r2SCAN-L gives YSeS (space group Pmmn) (2 + 2 superlattice) (remark: doubtful) a mean electron mass of 0.36 electron masses.
MS-PBEl gives As₂LaTe₂Y (space group Pmc2₁, no. 26) (superlattice with a 1 + 1 repeat) an energy of formation of -1.26 eV per atom.